crystal & space group & system & theory & remark & result & experiment \\
\hline
CrSc2C2 & No. 12 & Co_Cr, substitution level 1/6 & HSE12s & - & density of electronic states g(E) within roughly 0.4 eV on either side of the Fermi level 0.427 states/eV per atom & - \\
YCa4Se5 (110) surface & No. 139 & d_slab = 11.6 Å & PBEsol & - & vacuum work function 2.59 eV & - \\
Zn2TiO4 & Fd-3m & neutral Zn vacancy, 28-atom cell, from the pure elements & PBEsol & - & energy of formation 5.32 eV & - \\
Mn2LaBaS5 & No. 123 & - & r2SCAN+rVV10 & not the ground state & density of electronic states g(E) within roughly 0.4 eV on either side of the Fermi level 0.154 states/eV per atom; spin polarisation of the electronic states near the Fermi level 97.03 %; largest on-site spin moment 4.072 μ_B & - \\
tristrontium diarsenide (Sr3As2) & No. 164 & (0001) slab, d_slab = 13.5 Å & PBEsol & - & valence band maximum below the vacuum level 3.07 eV & - \\
Fe5O8 & - & (110) film, thickness ≈ 10 Å, Se substituted for the outermost O & HSE06 & - & net magnetic moment μ 1.23 Bohr magnetons per atom & - \\
nickel orthogermanate (Ni2GeO4) & No. 227 & Se_Ni, 12.5% Se substitution & CAM-B3LYP & - & calculated largest spacing between adjacent energy levels near the Fermi level 5.303 eV; calculated E_LUMO − E_HOMO 5.303 eV; net μ_spin per cell 14 μ_B; largest on-site spin moment 1.753 μ_B & - \\
Ca2Zn3Ga4Sn & C222 & Ni substituting for Zn (8-fold site), 1 in 9 & BEEF-vdW & - & density of electronic states g(E) within roughly 0.4 eV on either side of the Fermi level 0.294 states/eV per atom & - \\
ordered Zr2Al0.5In0.5 & No. 38 & - & MACE-MPA-0 (machine-learned potential) & - & VRH shear modulus G 49.89 GPa; Young's modulus E in the Hill approximation 128.8 GPa; mixing energy relative to Zr2In and Zr2Al in the P63/mmc structure 17.34 meV per atom; Poisson's ratio (Voigt–Reuss–Hill average) 0.291; aggregate compressional wave velocity V_P 5.082 km/s; shear sound speed (polycrystalline) 2.760 km/s & - \\
AgScSe2 & No. 164 & - & r2SCAN & - & cell parameter a 3.900 Å; unit-cell edge length c 6.626 Å; density ρ 5.913 g/cc; avg. NN distance r_NN 2.762 Å; average distance between Ag and its 6 nearest neighbours 2.867 Å & AgScSe2 (orthorhombic, AgErSe2 type, P212121): density 5.33 g/cm³ (X-ray density) \\
Al2Ga5Zn4 (001) surface & No. 12 & d_slab = 12.1 Å & r2SCAN & doubtful: it includes the strain energy of another functional's geometry & γ_surf 0.78 J/m2 & - \\
Mo4Ti2Si5 & No. 15 & As_Si (next to 6 Mo, 3 Si and 1 Ti), substitution level 1/20 & r2SCAN+SOC & - & density of electronic states g(E) within roughly 0.4 eV on either side of the Fermi level 0.593 states/eV per atom & - \\